[PBEsol on r2SCAN+rVV10 geometries] O vacancy at the 180° domain wall on (110) in polar orthorhombic (Pca2₁) Hf0.5Zr0.5O2, with the tetragonal pattern reversed and the polar layers in register, cations ordered in planes that alternate along c, charge +2, defect at (0.25, 0.25, 0.25) of the non-polar parent's cell, 4-fold O site, one defect per 74 Å² of wall (remark: not checked against measurements; uncorrected for its images' field, which can attract the wall): binding energy between defect and domain wall, E_b > 0 for attraction = 0.012 eV, magnitude of the energy change of the defect from one domain to the other = 0.148 eV